## monoclinic zirconium dioxide (P2₁/c, no. 14), Al_Zr–Al_Zr, charge -1, spin 1/2, about C1 symmetry, nucleus: O with 1 Al at 1.96 Å and 2 Zr at 2.02 to 2.04 Å, 2.54 Å from the atom with the most spin
r2SCAN on HSE06 geometries results
remark: this charge is never the stable one; in a test radical the isotropic part was over 25% off the all-electron value
¹⁷O A_iso: -7.89 MHz
A_dip(¹⁷O) (A∥ = A_iso + 2A_dip): -6.93 MHz

## alpha-Al2O3 (R-3c), Tc on Al's site, charge +2, spin 1, about C1 symmetry, nucleus: O with 3 Al at 1.91 to 2.07 Å and 1 Tc at 1.99 Å, 1.99 Å from the atom with the most spin
DD-PBE0 on HSE06 geometries results
¹⁷O A_iso: -1.56 MHz
A_dip(¹⁷O) (A∥ = A_iso + 2A_dip): -3.41 MHz
eQV_zz/h at the ¹⁷O nucleus: 3.34 MHz
Voronoi spin population of the atom: 0.035 electrons

## m-hafnia, W_Hf–La_Hf, charge 0, spin 1/2, about C1 symmetry, nucleus: O with 1 W at 1.94 Å and 2 Hf at 2.16 to 2.17 Å, 1.94 Å from the atom with the most spin
HSE06 hybrid DFT results
¹⁷O A_iso: 2.93 MHz
A_dip(¹⁷O) (A∥ = A_iso + 2A_dip): -5.69 MHz
eQV_zz/h at the ¹⁷O nucleus: -2.87 MHz
η_EFG: 0.86
Voronoi spin population of the atom: 0.033 electrons
integrated p spin density inside the atomic PAW sphere: 0.006 electrons